DFT results

## tetragonal SrCo4In2Ge4 (I-42m, no. 121)
r²SCAN results
nearest neighbours (Co–Ge): 2.29 Å
nearest neighbours (Co–In): 2.68 Å
nearest neighbours (Sr–Ge): 3.09 Å

## BaCu (P63/mmc)
r²SCAN+rVV10 results
nearest neighbours (Cu–Cu): 2.55 Å
nearest neighbours (Ba–Cu): 3.28 Å